First-principles data

r²SCAN molecular dynamics run on O-modified W(110) (3.5 O nm⁻² added to the bare surface), recoil ejection of W from the surface, W given 12.17 eV along the outward surface normal, 10 W-W and 1 W-O bonds to the rest of the surface, Δz = 1.15 Å below the highest atom, 0.85 nm² cell, 0 K, single run finished: local moment μ_W (within atomic spheres, t = 15.54 fs) = 0.00 μB, local moment μ_W (within atomic spheres, t = 32.35 fs) = 1.16 μB, local moment μ_W (within atomic spheres, t = 47.31 fs) = 2.20 μB, local moment μ_W (within atomic spheres, t = 68.31 fs) = 3.02 μB, local moment μ_W (within atomic spheres, t = 89.31 fs) = 3.42 μB, local moment μ_W (within atomic spheres, t = 116.31 fs) = 3.72 μB